DFT results

compound	symmetry	functional	result	experiment
NbPdGa	P6_3/mmc	r2SCAN	closest Pd–Ga contact distance 2.56 Å; Nb–Nb nearest-neighbor distance 2.75 Å	-
Zr2Au3	I4/mmm	r2SCAN	R(450 nm) 44 %; R(550 nm) 44 %; R(633 nm) 49 %; R(650 nm) 49 %	-
strontium sulfate	P2_1/c	r2SCAN	K/μ 1.98; longitudinal wave velocity 5.40 km/s; sound velocity vT (shear mode) 2.96 km/s; mean sound velocity vm 3.30 km/s; Debye temperature (ΘD) 415 K; minimum phonon thermal conductivity 1.1 W/(m K)	SrSO4 (celestite, Pnma): longitudinal speed of sound = 5.28 km/s (isotropic polycrystal average), transverse speed of sound = 2.33 km/s
CoIr4	I4/m	r2SCAN	B0 332 GPa	-